Calculated properties

1. Ca3Mg4Sc in P4/mmm, Ba substituting for Ca (next to 5 Ca, 8 Mg and 1 Sc), 1 in 12: DFT-LDA (remark: doubtful: it includes the strain energy of another functional's geometry) substitution energy E_sub 0.16 eV
2. SnCu2MgSe4 in P-42m, I-on-Se substitution, sublattice concentration 1/16: DFT-LDA (remark: doubtful: it includes the strain energy of another functional's geometry) substitution energy E_sub 0.23 eV
3. BaPt2P3 in P21/c, Pd substituting for Pt (site 1 of 3), 1 in 8: DFT-LDA (remark: doubtful: it includes the strain energy of another functional's geometry) substitution energy E_sub 0.38 eV
4. thortveitite-type YDS, Zn-on-Si substitution, sublattice concentration 1/6: GGA-PBEsol substitution energy E_sub 9.35 eV